Relaxed structures from a DFT study of these cases:
- interstitial S in TaC (Fm-3m); S takes a site of C and pushes that atom out
- a neutral C vacancy in TaC (Fm-3m)
- S trapped at a vacancy of C in TaC (Fm-3m)
- a neutral Ta vacancy in TaC (Fm-3m)
- S trapped at a vacancy of Ta in TaC (Fm-3m)
- S migration by the interstitial mechanism in TaC (Fm-3m); at rest S takes a site of C and pushes that atom out

They can include metastable forms, forms that only their symmetry keeps from distorting, and reference structures, such as a clean host or a free molecule. Many lattices were held, and may come from another functional. Learned potentials proposed many of the starting structures, and made any amorphous part.

A supercell (64 C, 1 S and 64 Ta atoms), relaxed in r2SCAN:
129
Lattice="0 8.9341 8.9341 8.9341 0 8.9341 8.9341 8.9341 0" pbc="T T T"
Ta 2.236 2.233 0.007
C 2.256 2.234 2.209
Ta 4.457 2.235 2.23
Ta 2.242 4.465 2.224
C 4.468 4.468 2.225
Ta 4.467 6.695 2.236
C 6.703 6.699 2.238
Ta 8.937 6.71 2.24
C 8.943 8.926 2.24
Ta 6.689 8.914 2.251
Ta 9.001 11.163 2.311
C 4.476 2.233 4.376
Ta 11.088 11.172 4.399
Ta 4.481 4.45 4.453
C 2.226 4.476 4.457
C 6.71 4.471 4.451
Ta 8.939 4.481 4.463
C 4.467 6.693 4.465
Ta 6.705 6.686 4.478
C 8.934 6.698 4.464
Ta 11.164 6.701 4.462
Ta 4.473 8.934 4.477
C 6.698 8.921 4.48
Ta 8.921 8.917 4.477
C 11.158 8.926 4.456
Ta 6.721 11.167 4.485
C 8.915 11.168 4.486
C 7.056 2.233 6.34
Ta 4.251 2.23 6.444
Ta 6.671 0.104 6.727
Ta 6.673 4.363 6.728
C 4.434 4.48 6.694
C 8.955 4.471 6.692
C 2.228 6.703 6.696
Ta 4.472 6.696 6.691
C 6.7 6.66 6.699
Ta 8.918 6.683 6.696
C 11.16 6.697 6.696
Ta 2.264 8.913 6.703
C 4.478 8.927 6.7
Ta 6.696 8.945 6.704
C 8.918 8.92 6.7
Ta 11.143 8.913 6.71
C 13.366 8.923 6.693
C 6.698 11.168 6.702
Ta 8.916 11.169 6.681
C 11.093 11.168 6.706
Ta 6.697 13.39 6.703
C 8.921 13.415 6.701
Ta 11.149 13.421 6.711
C 6.095 2.234 7.309
C 9.022 2.235 8.923
Ta 8.941 4.451 8.92
C 11.177 4.468 8.929
Ta 13.412 4.515 8.934
Ta 4.463 4.682 8.949
C 13.404 6.639 8.932
Ta 2.229 6.707 8.934
Ta 6.706 6.698 8.924
C 8.935 6.693 8.934
Ta 11.165 6.697 8.936
C 4.468 6.763 8.93
Ta 13.383 8.72 8.937
C 2.241 8.934 8.931
Ta 4.465 8.886 8.922
C 6.697 8.928 8.92
Ta 8.929 8.935 8.925
C 11.158 8.932 8.933
C 4.478 11.168 8.922
Ta 6.722 11.168 8.936
C 8.86 11.168 8.916
C 6.7 13.408 8.921
Ta 8.923 13.401 8.926
C 11.16 13.403 8.933
C 8.934 15.643 8.932
C 6.707 4.479 8.969
C 15.64 8.922 8.966
Ta 10.941 11.166 8.965
S 13.358 11.168 8.976
Ta 6.955 2.238 9.155
Ta 6.695 8.911 11.133
C 6.689 11.166 11.086
Ta 6.697 13.424 11.135
C 8.944 4.476 11.176
Ta 4.464 6.706 11.17
C 6.704 6.705 11.174
Ta 8.937 6.701 11.17
C 11.166 6.697 11.168
Ta 2.241 8.937 11.157
C 4.471 8.934 11.157
C 8.932 8.925 11.16
Ta 11.177 8.94 11.156
C 13.401 8.933 11.174
Ta 8.934 11.164 11.158
C 11.158 11.168 11.177
C 15.626 11.168 11.245
C 8.935 13.412 11.16
Ta 11.177 13.396 11.157
C 13.4 13.404 11.175
Ta 15.624 13.424 11.193
C 11.165 15.639 11.168
Ta 13.367 11.17 11.394
Ta 6.774 11.168 13.207
Ta 6.703 6.717 13.416
C 8.935 6.704 13.4
Ta 11.16 6.692 13.395
C 6.707 8.93 13.378
Ta 8.936 8.921 13.396
C 11.174 8.924 13.399
Ta 4.479 8.951 13.393
C 8.98 11.168 13.352
Ta 11.173 11.171 13.401
C 11.173 13.411 13.401
Ta 13.408 13.4 13.405
C 15.634 13.416 13.417
Ta 17.857 13.419 13.412
C 13.4 15.643 13.399
C 13.418 11.168 13.475
Ta 8.922 6.716 15.628
C 8.948 8.931 15.624
Ta 9.126 11.168 15.561
C 11.247 11.17 15.644
Ta 13.397 11.168 15.612
Ta 11.2 13.424 15.64
C 13.413 13.408 15.637
Ta 13.409 15.639 15.628
C 15.635 15.676 15.634
Ta 8.947 8.952 17.851
Ta 15.642 15.639 17.861

A supercell (64 C, 1 S and 64 Ta atoms), relaxed in r2SCAN:
129
Lattice="0 8.9341 8.9341 8.9341 0 8.9341 8.9341 8.9341 0" pbc="T T T"
Ta 2.232 2.226 0.009
C 2.216 2.228 2.235
Ta 2.254 4.456 2.25
C 4.468 4.453 2.222
Ta 4.471 6.706 2.239
C 6.705 6.71 2.213
C 8.922 8.93 2.222
Ta 6.686 4.453 2.264
C 6.729 4.496 4.429
Ta 4.468 4.709 4.415
Ta 6.719 6.748 4.428
C 8.947 6.713 4.445
Ta 10.957 11.142 4.443
C 2.243 4.454 4.472
Ta 2.23 6.706 4.476
C 4.476 6.783 4.476
Ta 4.455 8.899 4.474
Ta 8.928 8.924 4.455
C 11.153 8.92 4.457
C 6.692 8.959 4.453
Ta 6.727 11.175 4.482
C 8.871 11.168 4.457
S 4.494 2.261 4.56
C 6.563 2.344 6.639
C 4.577 4.331 6.639
Ta 6.943 4.709 6.553
Ta 6.701 0.013 6.699
Ta 8.936 2.226 6.715
Ta 2.245 4.467 6.699
C 9.024 4.498 6.684
Ta 0.013 6.713 6.711
C 2.24 6.687 6.702
Ta 4.459 6.703 6.716
C 11.185 6.664 6.701
C 6.731 6.791 6.684
Ta 8.992 6.759 6.716
Ta 11.077 8.843 6.685
C 13.365 8.814 6.708
Ta 2.216 8.917 6.706
C 4.456 8.925 6.707
Ta 6.7 8.935 6.696
C 8.897 8.952 6.701
C 11.048 11.132 6.708
Ta 4.465 11.165 6.727
C 6.68 11.177 6.706
Ta 8.909 11.166 6.712
C 8.946 13.409 6.702
Ta 13.098 10.864 6.966
C 5.584 3.352 7.179
Ta 8.911 0.014 8.92
C 8.903 2.238 8.927
Ta 8.926 4.466 8.946
C 11.168 4.457 8.939
Ta 2.247 6.678 8.92
C 4.471 6.67 8.927
Ta 6.7 6.693 8.945
C 8.943 6.709 8.941
Ta 11.168 6.685 8.944
C 13.4 6.667 8.943
C 2.216 8.917 8.928
Ta 4.459 8.932 8.944
C 6.691 8.935 8.939
Ta 8.918 8.935 8.944
C 15.621 8.942 8.938
C 4.455 11.155 8.893
Ta 6.689 11.186 8.929
C 8.901 11.167 8.943
Ta 15.564 11.232 8.933
Ta 13.466 13.331 8.933
Ta 4.486 13.39 8.929
C 6.707 13.408 8.93
Ta 8.911 13.401 8.928
C 11.175 13.388 8.938
Ta 6.7 15.612 8.928
C 8.939 15.64 8.927
C 6.785 4.552 9.005
C 11.129 8.895 8.956
Ta 13.386 8.874 8.983
Ta 11.108 11.153 8.982
C 13.301 11.067 9.073
Ta 4.431 11.132 10.998
Ta 8.926 2.249 11.136
Ta 4.482 6.693 11.136
C 8.944 13.405 11.148
Ta 8.926 15.627 11.138
C 8.935 4.476 11.171
C 6.71 6.702 11.171
Ta 8.927 6.693 11.163
C 11.163 6.695 11.174
C 4.461 8.916 11.169
C 8.928 8.929 11.174
Ta 11.163 8.93 11.179
C 13.394 8.927 11.188
Ta 6.689 8.954 11.184
Ta 15.622 8.956 11.151
C 6.687 11.169 11.156
Ta 8.94 11.171 11.173
C 11.161 11.161 11.187
Ta 13.385 11.152 11.17
C 15.625 11.171 11.159
Ta 11.19 13.389 11.15
C 13.404 13.392 11.159
Ta 15.626 13.393 11.203
C 11.164 15.622 11.156
Ta 11.16 17.86 11.163
Ta 6.942 11.169 13.35
Ta 8.935 4.477 13.408
Ta 6.711 6.702 13.409
C 8.938 6.705 13.404
C 6.688 8.944 13.406
Ta 8.939 8.931 13.411
C 11.163 8.929 13.409
C 9.016 11.177 13.409
Ta 11.132 11.156 13.409
C 13.399 11.165 13.41
Ta 8.982 13.419 13.362
C 11.193 13.392 13.387
Ta 13.409 13.428 13.417
C 15.642 13.409 13.399
Ta 11.158 15.629 13.389
C 13.401 15.571 13.391
Ta 13.375 17.658 13.377
C 8.92 8.94 15.636
C 11.158 11.156 15.642
Ta 11.169 13.4 15.631
C 13.41 13.38 15.64
Ta 15.635 13.401 15.605
Ta 13.399 15.61 15.646
C 15.642 15.646 15.636

A supercell (64 C, 1 S and 64 Ta atoms), relaxed in r2SCAN:
129
Lattice="0 8.9341 8.9341 8.9341 0 8.9341 8.9341 8.9341 0" pbc="T T T"
C 2.246 2.237 2.247
Ta 2.247 4.453 2.248
C 4.468 4.465 2.233
Ta 6.695 4.493 2.204
C 6.704 6.705 2.227
C 8.937 8.926 2.231
Ta 2.25 0.01 2.25
Ta 6.698 8.905 2.263
C 6.72 4.476 4.43
C 2.233 4.465 4.469
Ta 4.472 4.673 4.472
Ta 6.703 6.693 4.475
C 8.936 6.699 4.462
C 4.471 6.755 4.471
Ta 4.469 8.886 4.469
C 6.702 8.929 4.475
Ta 8.927 8.911 4.475
C 11.166 8.937 4.471
Ta 6.723 11.173 4.464
C 8.892 11.167 4.469
Ta 10.981 11.163 4.452
S 4.581 2.232 4.58
C 7.135 2.23 6.191
Ta 6.689 0.083 6.69
Ta 6.683 4.371 6.683
Ta 2.204 4.493 6.696
C 4.429 4.476 6.721
C 8.953 4.467 6.69
C 2.226 6.705 6.705
Ta 4.474 6.693 6.704
C 6.7 6.658 6.701
Ta 8.915 6.687 6.7
C 11.161 6.697 6.705
Ta 2.262 8.905 6.699
C 4.474 8.929 6.703
Ta 6.689 8.944 6.689
C 8.911 8.917 6.698
Ta 11.138 8.91 6.692
C 13.361 8.928 6.721
Ta 4.464 11.173 6.723
C 6.687 11.165 6.687
Ta 8.909 11.16 6.715
C 11.032 11.166 6.692
C 8.913 13.416 6.698
Ta 13.113 11.185 7.022
C 6.192 2.23 7.136
Ta 8.914 0.023 8.915
C 8.925 2.234 8.927
Ta 11.155 2.235 8.945
Ta 8.915 4.446 8.916
C 11.165 4.471 8.938
Ta 13.407 4.49 8.927
C 4.461 6.699 8.937
Ta 6.699 6.687 8.916
C 8.93 6.687 8.931
Ta 11.159 6.693 8.942
C 13.395 6.702 8.938
Ta 15.635 6.724 8.918
C 2.23 8.926 8.938
Ta 4.474 8.911 8.928
C 6.697 8.917 8.911
Ta 8.918 8.928 8.919
C 11.146 8.919 8.945
C 4.468 11.168 8.892
Ta 6.714 11.16 8.909
C 8.896 11.167 8.896
C 6.697 13.416 8.913
Ta 8.923 13.407 8.924
C 11.144 13.416 8.948
C 8.93 15.646 8.93
Ta 11.162 15.637 8.942
C 6.689 4.467 8.954
Ta 13.388 8.909 8.972
C 15.622 8.931 8.95
Ta 11.07 11.167 8.993
Ta 13.386 13.426 8.973
C 13.341 11.167 9.08
Ta 15.666 11.161 9.139
Ta 4.451 11.163 10.981
C 6.691 11.166 11.032
Ta 6.691 8.91 11.138
C 8.944 8.919 11.147
Ta 8.993 11.167 11.07
C 8.947 13.415 11.145
Ta 8.944 2.235 11.155
C 8.938 4.471 11.166
C 6.704 6.696 11.162
Ta 8.941 6.693 11.161
C 11.165 6.696 11.166
Ta 13.395 6.701 11.169
C 4.471 8.937 11.167
Ta 11.175 8.934 11.175
C 13.404 8.928 11.187
C 11.186 11.168 11.187
Ta 13.391 11.164 11.189
C 15.628 11.167 11.243
Ta 11.171 13.4 11.172
C 13.401 13.405 11.19
Ta 15.634 13.427 11.202
Ta 8.941 15.637 11.163
C 11.165 15.634 11.166
Ta 13.395 15.638 11.171
Ta 7.022 11.184 13.113
C 9.079 11.167 13.341
Ta 8.926 4.491 13.408
C 8.937 6.702 13.396
Ta 11.168 6.701 13.396
C 6.721 8.928 13.361
Ta 8.971 8.909 13.389
C 11.186 8.928 13.405
Ta 11.188 11.164 13.392
C 13.422 11.165 13.423
Ta 8.973 13.426 13.387
C 11.189 13.406 13.402
Ta 13.408 13.45 13.409
C 15.638 13.408 13.41
Ta 11.17 15.638 13.395
C 13.405 15.578 13.406
Ta 15.641 15.631 13.411
Ta 13.403 17.659 13.404
Ta 8.918 6.724 15.636
C 8.949 8.931 15.623
C 11.242 11.167 15.629
Ta 11.201 13.427 15.635
C 13.409 13.408 15.639
Ta 15.622 13.391 15.623
Ta 13.41 15.631 15.641
C 15.633 15.681 15.634
Ta 9.137 11.161 15.668

A supercell (64 C, 1 S and 64 Ta atoms), relaxed in r2SCAN:
129
Lattice="0 8.9341 8.9341 8.9341 0 8.9341 8.9341 8.9341 0" pbc="T T T"
Ta 4.494 4.491 0.01
C 4.47 4.477 2.232
C 6.71 6.699 2.233
S 2.235 2.274 2.271
C 8.923 8.929 2.266
Ta 4.493 0.011 4.487
C 4.47 2.233 4.475
C 2.232 4.478 4.477
Ta 4.473 4.458 4.456
C 6.708 4.47 4.469
Ta 11.169 6.636 4.532
C 4.478 6.702 4.461
Ta 6.708 6.694 4.479
C 8.927 6.69 4.472
C 6.699 8.931 4.472
Ta 8.911 8.937 4.485
C 11.169 8.94 4.54
C 8.934 11.168 4.474
Ta 11.178 11.203 4.691
C 6.709 2.234 6.697
C 4.478 4.461 6.701
Ta 6.707 4.48 6.693
C 8.927 4.474 6.688
C 2.232 6.654 6.654
Ta 4.477 6.696 6.695
C 6.698 6.7 6.699
Ta 8.915 6.713 6.71
C 11.169 6.717 6.714
C 4.472 8.927 6.682
Ta 6.682 8.923 6.716
C 8.922 8.936 6.714
Ta 11.174 8.918 6.715
C 13.416 8.936 6.714
C 6.694 11.168 6.697
Ta 8.933 11.161 6.708
Ta 13.404 11.163 6.707
C 8.928 13.395 6.699
Ta 11.167 13.385 6.704
C 11.168 11.146 6.768
C 2.227 8.537 8.551
Ta 6.713 2.221 8.934
C 8.922 2.269 8.928
C 6.699 4.473 8.93
Ta 8.91 4.489 8.936
C 11.169 4.549 8.939
C 4.473 6.681 8.926
Ta 6.682 6.717 8.922
C 8.921 6.716 8.935
Ta 11.174 6.718 8.915
C 13.417 6.716 8.935
C 6.658 8.932 8.931
Ta 8.959 8.94 8.938
C 11.171 8.934 8.933
Ta 13.382 8.938 8.936
C 15.677 8.933 8.932
C 4.484 11.205 8.931
Ta 6.705 11.153 8.933
C 8.927 11.153 8.934
Ta 11.162 11.168 8.906
C 13.409 11.154 8.935
C 11.17 13.314 8.939
C 6.705 13.407 8.93
Ta 8.908 13.365 8.93
Ta 13.432 13.369 8.938
Ta 11.174 15.429 8.898
C 8.931 15.612 8.925
Ta 0.131 8.958 8.956
Ta 4.336 8.958 8.957
C 2.248 9.525 9.512
C 11.168 6.77 11.146
C 8.934 4.476 11.167
Ta 11.178 4.694 11.203
C 6.694 6.698 11.167
Ta 8.932 6.709 11.161
Ta 13.404 6.709 11.162
C 4.484 8.931 11.202
Ta 6.704 8.934 11.152
C 8.927 8.935 11.153
Ta 11.162 8.908 11.169
C 13.409 8.936 11.154
Ta 15.647 8.935 11.154
Ta 4.684 11.175 11.173
C 6.767 11.166 11.165
Ta 8.886 11.159 11.159
C 11.171 11.158 11.158
Ta 13.454 11.162 11.161
C 15.573 11.168 11.166
Ta 17.656 11.169 11.167
Ta 6.703 13.396 11.172
C 8.936 13.39 11.165
Ta 11.174 13.394 11.177
C 13.404 13.393 11.164
Ta 15.627 13.398 11.171
C 11.169 15.548 11.163
Ta 8.951 15.627 11.15
Ta 13.388 15.629 11.151
Ta 11.156 17.623 11.377
C 11.17 8.939 13.318
Ta 8.934 4.463 13.395
C 8.928 6.7 13.395
Ta 11.166 6.707 13.389
C 6.705 8.931 13.405
Ta 8.909 8.931 13.366
Ta 13.431 8.939 13.371
Ta 6.703 11.173 13.395
C 8.936 11.166 13.39
Ta 11.174 11.178 13.396
C 13.404 11.165 13.393
Ta 15.627 11.173 13.397
Ta 8.929 13.398 13.397
C 11.169 13.383 13.381
Ta 13.409 13.392 13.391
C 15.635 13.403 13.402
C 13.41 15.626 13.406
Ta 15.636 15.629 13.413
Ta 11.173 8.901 15.435
C 11.169 11.164 15.55
C 8.932 8.927 15.613
Ta 8.951 11.152 15.627
Ta 13.387 11.153 15.63
C 13.411 13.408 15.624
Ta 15.636 13.415 15.628
Ta 11.17 13.468 15.568
Ta 13.426 15.645 15.643
C 15.64 15.633 15.632
Ta 17.858 15.632 15.631
Ta 15.647 17.857 15.651
Ta 11.155 11.393 17.621
Ta 15.646 15.653 17.856

A supercell (64 C, 1 S and 64 Ta atoms), relaxed in r2SCAN:
129
Lattice="0 8.9341 8.9341 8.9341 0 8.9341 8.9341 8.9341 0" pbc="T T T"
Ta 4.427 4.426 0.029
C 0.817 0.814 1.376
C 4.483 4.482 2.242
Ta 6.724 4.494 2.237
Ta 4.495 6.723 2.237
C 6.704 6.703 2.227
C 8.936 8.937 2.207
S 2.372 2.371 2.34
Ta 8.907 6.659 2.264
Ta 6.661 8.906 2.264
Ta 4.476 0.031 4.464
C 4.471 2.235 4.471
Ta 6.715 2.243 4.482
Ta 4.448 4.447 4.464
Ta 0.032 4.475 4.464
C 2.236 4.47 4.471
C 6.705 4.474 4.474
Ta 2.244 6.714 4.482
C 4.475 6.703 4.474
Ta 6.695 6.693 4.474
C 8.941 6.704 4.467
C 6.705 8.94 4.467
Ta 8.923 8.922 4.523
C 11.177 8.916 4.476
C 8.917 11.175 4.476
Ta 11.148 11.146 4.715
Ta 6.664 0.007 6.663
C 6.678 2.236 6.689
Ta 8.913 2.244 6.687
Ta 11.16 4.444 6.738
C 4.467 4.466 6.706
Ta 6.689 4.468 6.704
C 8.927 4.469 6.701
Ta 0.008 6.663 6.663
C 2.237 6.677 6.689
Ta 4.469 6.688 6.704
C 6.702 6.701 6.696
Ta 8.931 6.699 6.679
C 11.164 6.688 6.715
Ta 13.395 6.688 6.711
Ta 2.245 8.912 6.687
C 4.471 8.926 6.701
Ta 6.701 8.93 6.679
C 8.934 8.933 6.713
Ta 11.17 8.928 6.697
C 13.393 8.923 6.71
Ta 4.445 11.159 6.738
C 6.689 11.162 6.715
Ta 8.93 11.169 6.697
Ta 13.389 11.17 6.719
Ta 6.689 13.393 6.711
C 8.925 13.391 6.71
Ta 11.172 13.387 6.719
C 11.162 11.16 6.799
C 8.792 2.344 8.84
C 2.346 8.79 8.84
Ta 6.701 2.258 8.91
C 6.679 4.48 8.929
Ta 2.26 6.699 8.91
C 4.482 6.678 8.929
Ta 6.699 6.697 8.922
C 8.934 6.71 8.928
Ta 11.181 6.748 8.925
C 13.39 6.691 8.935
C 6.712 8.932 8.927
Ta 8.927 8.926 8.917
C 11.17 8.941 8.94
C 15.601 8.921 8.919
Ta 11.144 11.142 8.922
Ta 6.749 11.179 8.925
C 8.942 11.169 8.94
C 13.385 11.164 8.947
C 6.692 13.389 8.935
C 11.165 13.384 8.947
Ta 13.383 13.382 8.939
C 8.923 15.6 8.919
C 11.152 4.428 8.953
Ta 8.943 4.509 8.951
Ta 4.511 8.941 8.951
Ta 13.414 8.942 8.954
C 4.429 11.15 8.953
Ta 8.944 13.412 8.954
Ta 6.67 4.509 11.154
C 8.92 4.529 11.18
Ta 11.164 4.738 11.152
Ta 4.511 6.668 11.154
C 6.71 6.708 11.17
Ta 8.916 6.731 11.186
C 11.174 6.802 11.172
C 4.531 8.918 11.18
Ta 6.732 8.915 11.185
Ta 11.175 8.916 11.188
C 13.4 8.944 11.171
C 8.955 8.953 11.161
Ta 4.74 11.163 11.152
C 6.803 11.173 11.172
Ta 8.917 11.174 11.187
C 11.181 11.179 11.186
Ta 13.42 11.171 11.178
C 15.575 11.18 11.177
Ta 17.656 11.316 11.224
C 8.946 13.399 11.171
Ta 11.173 13.419 11.178
C 13.395 13.393 11.176
C 11.181 15.574 11.177
Ta 11.319 17.655 11.223
C 8.93 6.706 13.399
C 6.707 8.929 13.399
Ta 8.937 8.935 13.408
C 11.175 8.944 13.409
Ta 13.414 8.944 13.391
C 8.945 11.174 13.409
Ta 11.18 11.178 13.417
C 13.392 11.163 13.428
Ta 15.602 11.181 13.44
Ta 8.945 13.413 13.391
C 11.164 13.39 13.428
Ta 13.384 13.383 13.406
C 15.626 13.407 13.414
Ta 11.182 15.6 13.441
C 13.408 15.625 13.414
Ta 15.625 15.624 13.412
C 8.911 8.91 15.561
C 13.394 13.393 15.648
C 15.626 15.624 15.63
C 11.144 11.142 15.671
Ta 17.742 17.741 17.675
Ta 10.949 10.947 17.838
Ta 15.588 15.587 17.859

A supercell (63 C, 1 S and 64 Ta atoms), relaxed in r2SCAN:
128
Lattice="0 8.9341 8.9341 8.9341 0 8.9341 8.9341 8.9341 0" pbc="T T T"
Ta 0.008 0.008 0.008
Ta 4.457 4.457 0.011
S 2.234 2.233 2.233
C 4.468 4.468 2.232
C 6.7 6.7 2.233
C 8.932 8.932 2.234
Ta 4.457 0.011 4.458
C 4.469 2.233 4.468
Ta 0.011 4.457 4.458
C 2.233 4.468 4.468
Ta 4.458 4.458 4.459
C 6.705 4.47 4.47
C 4.47 6.705 4.47
Ta 6.701 6.702 4.48
C 8.931 6.697 4.47
C 6.697 8.931 4.47
Ta 8.943 8.943 4.456
C 11.167 8.934 4.467
C 8.934 11.167 4.467
Ta 11.175 11.174 4.689
C 6.7 2.233 6.7
C 4.47 4.47 6.705
Ta 6.701 4.48 6.701
C 8.931 4.469 6.697
C 2.233 6.7 6.7
Ta 4.48 6.7 6.701
C 6.7 6.7 6.701
Ta 8.919 6.699 6.7
C 11.167 6.7 6.701
C 4.469 8.931 6.697
Ta 6.699 8.919 6.699
C 8.931 8.931 6.702
Ta 11.167 8.932 6.709
C 13.403 8.931 6.704
C 6.7 11.167 6.7
Ta 8.932 11.168 6.71
Ta 13.4 11.168 6.703
C 8.931 13.403 6.704
Ta 11.167 13.4 6.703
C 11.166 11.166 6.772
C 8.932 2.233 8.932
C 6.697 4.469 8.932
Ta 8.943 4.455 8.943
C 11.167 4.466 8.935
C 4.469 6.697 8.931
Ta 6.699 6.699 8.92
C 8.931 6.702 8.932
Ta 11.168 6.71 8.933
C 13.403 6.704 8.931
C 2.233 8.931 8.933
Ta 4.455 8.943 8.943
C 6.702 8.931 8.931
Ta 8.939 8.939 8.94
C 11.168 8.934 8.934
Ta 13.395 8.938 8.939
C 15.629 8.93 8.931
C 4.466 11.167 8.934
Ta 6.709 11.167 8.933
C 8.934 11.168 8.934
Ta 11.163 11.163 8.902
C 13.399 11.167 8.936
Ta 15.631 11.167 8.934
C 6.703 13.403 8.931
Ta 8.938 13.395 8.939
C 11.167 13.399 8.936
Ta 13.396 13.396 8.94
C 8.93 15.629 8.931
Ta 11.167 15.632 8.934
C 8.934 4.466 11.167
Ta 11.174 4.689 11.174
C 6.7 6.7 11.167
Ta 8.933 6.709 11.168
Ta 13.4 6.703 11.167
C 11.166 6.772 11.167
C 4.466 8.934 11.168
Ta 6.71 8.932 11.168
C 8.934 8.934 11.168
Ta 11.162 8.902 11.163
C 13.399 8.936 11.168
Ta 15.632 8.934 11.168
Ta 4.689 11.174 11.174
C 6.771 11.167 11.167
Ta 8.901 11.163 11.163
C 11.167 11.167 11.168
Ta 13.433 11.172 11.172
C 15.562 11.168 11.168
Ta 17.644 11.161 11.16
Ta 6.702 13.401 11.167
C 8.935 13.399 11.167
Ta 11.171 13.433 11.172
C 13.4 13.4 11.167
Ta 15.625 13.402 11.168
Ta 8.934 15.631 11.168
C 11.167 15.562 11.168
Ta 13.402 15.625 11.167
Ta 11.16 17.646 11.161
C 8.931 6.703 13.403
Ta 11.167 6.703 13.4
C 6.703 8.931 13.403
Ta 8.938 8.938 13.395
C 11.167 8.936 13.399
Ta 13.396 8.94 13.396
Ta 6.702 11.167 13.4
C 8.935 11.167 13.399
Ta 11.171 11.171 13.434
C 13.4 11.167 13.401
Ta 15.625 11.167 13.402
Ta 8.939 13.396 13.396
C 11.166 13.4 13.401
Ta 13.395 13.395 13.395
C 15.633 13.403 13.403
Ta 11.167 15.626 13.402
C 13.403 15.633 13.403
Ta 15.635 15.635 13.415
C 8.93 8.93 15.629
Ta 11.167 8.934 15.632
Ta 8.934 11.168 15.632
C 11.168 11.168 15.563
Ta 13.402 11.168 15.626
Ta 11.167 13.402 15.625
C 13.403 13.403 15.633
Ta 15.635 13.415 15.635
Ta 13.415 15.634 15.636
C 15.634 15.634 15.634
Ta 17.854 15.633 15.633
Ta 15.633 17.855 15.633
Ta 11.16 11.16 17.646
Ta 15.633 15.634 17.855

A supercell (64 C, 1 S and 63 Ta atoms), relaxed in r2SCAN:
128
Lattice="0 8.9341 8.9341 8.9341 0 8.9341 8.9341 8.9341 0" pbc="T T T"
S 0.292 0.292 0.293
C 8.957 8.957 2.05
C 2.234 2.235 2.235
C 4.47 4.471 2.237
C 6.698 6.698 2.232
C 4.47 2.236 4.471
C 2.235 4.471 4.471
Ta 4.47 4.471 4.472
C 6.7 4.466 4.467
Ta 8.934 4.475 4.476
C 4.466 6.7 4.467
Ta 6.702 6.703 4.46
C 8.934 6.71 4.456
Ta 11.165 6.712 4.455
Ta 4.475 8.934 4.476
C 6.71 8.934 4.457
Ta 8.932 8.933 4.5
C 11.169 8.936 4.479
Ta 6.712 11.165 4.455
C 8.936 11.169 4.479
Ta 11.159 11.159 4.475
C 6.698 2.231 6.699
C 4.466 4.466 6.701
Ta 6.701 4.46 6.703
C 8.934 4.456 6.711
Ta 11.165 4.453 6.713
C 2.23 6.699 6.699
Ta 4.46 6.702 6.703
C 6.69 6.691 6.691
Ta 8.931 6.693 6.694
C 11.168 6.693 6.694
Ta 13.4 6.701 6.702
C 4.455 8.934 6.711
Ta 6.693 8.931 6.694
C 8.924 8.924 6.682
Ta 11.153 8.939 6.67
C 13.4 8.932 6.705
Ta 4.453 11.166 6.713
C 6.693 11.168 6.694
Ta 8.938 11.154 6.67
C 11.17 11.171 6.699
Ta 13.398 11.163 6.715
Ta 6.701 13.401 6.702
C 8.931 13.401 6.705
Ta 11.163 13.399 6.715
Ta 4.475 4.475 8.934
C 6.71 4.455 8.935
Ta 8.931 4.499 8.933
C 11.169 4.478 8.937
C 4.455 6.71 8.935
Ta 6.693 6.693 8.932
C 8.924 6.681 8.925
Ta 11.153 6.668 8.939
C 13.4 6.704 8.932
Ta 4.498 8.932 8.933
C 6.681 8.924 8.925
Ta 8.927 8.927 8.928
C 11.141 8.928 8.929
Ta 13.347 8.932 8.933
C 15.603 8.931 8.932
C 8.928 11.142 8.929
Ta 15.581 11.131 8.937
C 4.478 11.169 8.937
Ta 6.668 11.154 8.939
Ta 11.187 11.188 8.927
C 13.386 11.165 8.935
Ta 8.932 13.348 8.933
C 6.704 13.4 8.932
C 11.164 13.387 8.935
C 8.931 15.604 8.932
Ta 11.131 15.582 8.937
C 8.957 2.05 8.958
C 2.049 8.957 8.958
C 8.928 8.928 11.143
Ta 15.581 8.937 11.132
Ta 8.936 15.582 11.132
Ta 6.713 4.454 11.166
C 8.936 4.478 11.17
Ta 11.159 4.474 11.16
Ta 4.453 6.712 11.166
C 6.693 6.693 11.169
Ta 8.938 6.669 11.155
C 11.17 6.698 11.171
Ta 13.398 6.715 11.163
C 4.478 8.936 11.17
Ta 6.668 8.939 11.155
Ta 11.187 8.926 11.188
C 13.386 8.934 11.165
Ta 4.474 11.159 11.16
C 6.698 11.171 11.171
Ta 8.925 11.187 11.188
C 11.166 11.166 11.167
Ta 13.411 11.154 11.154
C 15.632 11.167 11.168
Ta 17.855 11.246 11.247
Ta 6.715 13.399 11.163
C 8.934 13.386 11.165
Ta 11.153 13.412 11.154
C 13.401 13.401 11.168
C 11.166 15.632 11.168
Ta 11.246 17.855 11.247
Ta 8.932 8.932 13.349
Ta 6.701 6.702 13.401
C 8.931 6.704 13.401
Ta 11.163 6.715 13.399
C 6.704 8.932 13.401
C 11.164 8.934 13.387
Ta 6.714 11.163 13.4
C 8.934 11.165 13.387
Ta 11.153 11.154 13.413
C 13.401 11.168 13.402
C 11.167 13.401 13.402
Ta 13.401 13.402 13.403
C 15.633 13.402 13.402
Ta 17.865 13.411 13.411
C 13.401 15.633 13.402
Ta 13.411 17.865 13.412
C 8.931 8.931 15.605
Ta 11.131 8.937 15.582
Ta 8.936 11.132 15.582
C 11.166 11.167 15.633
C 13.402 13.402 15.634
C 15.633 15.634 15.634
Ta 17.861 15.673 15.673
Ta 15.672 17.861 15.673
Ta 11.245 11.246 17.856
Ta 13.411 13.411 17.866
Ta 15.672 15.672 17.862
